Task: estimate the PW91 result for a sheet of GeP (-2.4% biaxial strain in its plane).
Answer: ionization energy 5.43 eV

Q: What does r2SCAN meta-GGA give for a free-standing 2D crystal of TlI (thallium iodide) (isotropic in-plane strain of +1.5%)?
A: The ionization energy is 5.61 eV.

Q: What does r2SCAN meta-GGA give for a free-standing 2D crystal of Bi2Te3 (bismuth telluride)?
A: The ionization energy is 5.68 eV.

Task: estimate the PBE0@PBE result for a free-standing 2D crystal of ordered W0.5Mo0.5S2.
Answer: ionization energy 6.38 eV

Q: What does TPSS give for a free-standing 2D crystal of Sb2S3 (antimony trisulfide)?
A: The ionization energy is 5.92 eV.

Q: What does GGA-PBEsol give for a free-standing 2D crystal of Bi5SbS9 (isotropic in-plane strain of +1%)?
A: The ionization energy is 6.14 eV.

Q: What does DFT-LDA give for a free-standing 2D crystal of ordered HfS1.5Se0.5?
A: The ionization energy is 6.11 eV.

Task: estimate the GGA-PBE result for a sheet of HfZrSn4S12 (+1% uniaxial strain along a shortest lattice vector).
Answer: ionization energy 6.72 eV

Q: What does GGA-PBEsol give for a free-standing 2D crystal of GaS (gallium(II) sulfide) (lattice parameters set to GaSe values)?
A: The ionization energy is 6.04 eV.

Task: estimate the HSE06@PBE result for a free-standing 2D crystal of GeInSbTe4 (remark: doubtful).
Answer: ionization energy 5.34 eV

Q: What does GGA-PBEsol give for a sheet of SnO (remark: doubtful: it relaxed to a cell whose proportions differ from the given one's by over 8%)?
A: The ionization energy is 5.46 eV.

Task: estimate the r²SCAN+rVV10 result for a free-standing 2D crystal of MoSe2 (molybdenum diselenide) (isotropic in-plane strain of -0.5%).
Answer: ionization energy 5.51 eV

Task: estimate the HSE06 hybrid DFT result for a free-standing 2D crystal of CrOCl (chromium(III) oxychloride) (isotropic in-plane strain of +0.8%).
Answer: ionization energy 7.66 eV

Task: estimate the GGA-PBE result for a free-standing 2D crystal of GaSbS3.
Answer: ionization energy 5.93 eV

Q: What does r2SCAN meta-GGA give for a sheet of InSbTe3 (+2% uniaxial strain along a shortest lattice vector) (remark: doubtful)?
A: The ionization energy is 5.12 eV.

Task: estimate the GGA-PBE result for a sheet of Hf2ZrS4Se2 (+3.2% uniaxial strain along a shortest lattice vector, other dimensions held).
Answer: ionization energy 6.15 eV

Task: estimate the GGA-PBEsol result for a free-standing 2D crystal of SnZrF6 (isotropic in-plane strain of +1%).
Answer: ionization energy 7.04 eV

Q: What does GGA-PBE give for a sheet of CdSe?
A: The ionization energy is 5.10 eV.

Task: estimate the r2SCAN meta-GGA result for a free-standing 2D crystal of CdI2 (cadmium iodide).
Answer: ionization energy 6.70 eV

Task: estimate the HSE06@PBE result for a free-standing 2D crystal of ordered Mo0.25W0.75Se2 (isotropic in-plane strain of +1%).
Answer: ionization energy 5.35 eV

Q: What does DFT-LDA give for a free-standing 2D crystal of MoS2 (molybdenum disulfide) (+1% uniaxial strain along the shortest lattice vector, other dimensions fixed)?
A: The ionization energy is 6.00 eV.

Task: estimate the SCAN result for a free-standing 2D crystal of WSSe (remark: doubtful).
Answer: ionization energy 6.00 eV

Q: What does GGA-PBEsol give for a sheet of GaTe?
A: The ionization energy is 5.35 eV.

Q: What does GGA-PBE give for a free-standing 2D crystal of Sb2SeTe2 (isotropic in-plane strain of +0.5%)?
A: The ionization energy is 5.06 eV.

Q: What does BLYP give for a free-standing 2D crystal of W3S5Se (remark: doubtful)?
A: The ionization energy is 5.26 eV.

Task: estimate the PW91 result for a free-standing 2D crystal of AsSbSeTe2 (remark: doubtful).
Answer: ionization energy 4.79 eV

Task: estimate the revTPSS result for a free-standing 2D crystal of GeSe (germanium selenide) (uniaxial strain εxx = +3%, x ∥ shortest lattice vector) (remark: doubtful: the k-points may have missed a band edge, or a crossing of bands).
Answer: ionization energy 4.42 eV

Q: What does GGA-PBEsol give for a sheet of PbSe (+1.2% biaxial strain in its plane)?
A: The ionization energy is 4.56 eV.

Q: What does GGA-PBE give for a free-standing 2D crystal of InSe (indium monoselenide) (in-plane uniaxial ε = +2.4%, ⊥ shortest lattice translation, other dimensions kept constant)?
A: The ionization energy is 5.88 eV.

Task: estimate the PW91 result for a sheet of PbBrI (remark: doubtful).
Answer: ionization energy 6.43 eV

Q: What does GGA-PBEsol give for a free-standing 2D crystal of MoTe2 (molybdenum ditelluride) (isotropic in-plane strain of +2.4%)?
A: The ionization energy is 5.04 eV.

Task: estimate the BLYP result for a free-standing 2D crystal of Sn2BiNbO6 (isotropic in-plane strain of +3.2%).
Answer: ionization energy 5.27 eV